Simulation summary

formula, system, method, remark, "frequency of the lowest phonon-scattering resonance, sharp or broad, determined from scattering phase shifts [THz]"
GaAs, "P interstitial defect (P_i), net charge +1 e", PBEsol (partly with r2SCAN force constants) + T-matrix, "not checked against measurements; the defect's scattering is probably a little low; a charged defect's resonance can depend on the cell's size; from a small supercell, whose images affect the defect strongly", 1.2